Computed values

According to GFN1-xTB (tight binding), a 2D sheet of NbW2S5Se (+1.5% uniaxial strain along the shortest lattice vector) has a density of states within about 0.2 eV of the Fermi energy of 0.613 states/eV per atom, a strain-induced change in total energy of 1.594 meV/atom and a uniaxial stress (tension positive) of 1.229 N/m.
According to optB86b-vdW, bcc Ag has a density of states within about 0.2 eV of the Fermi energy of 0.282 states/eV per atom, an average band velocity magnitude at E_F of 13.79 10⁵ m/s, a C11 of 98.18 GPa, a C12 of 107.8 GPa and a C44 of 62.99 GPa.